Compound & Case & Theory & Remark & EB(O 1s) (adsorbate-free surface E_vac = 0, calibrated to one experimental line) [eV] & O 1s binding energy shift relative to the substrate peak [eV] \\
\hline
pristine monoclinic HfO2(001) & surface O atom (bonded to 2 Hf, and to B of the adsorbate; 0.2 Å above the adsorbate-free surface's top heavy atom) beside reacted B2H6 (split into BH2 (on Hf and O) and BH4 (on Hf)), coverage = 0.95/nm2 & PBEsol ΔSCF on r2SCAN+rVV10 geometries & its lab check passed, but had no case like this; the surface is metastable, as it has a lower form; other products may be lower & 537.63 & 1.45 \\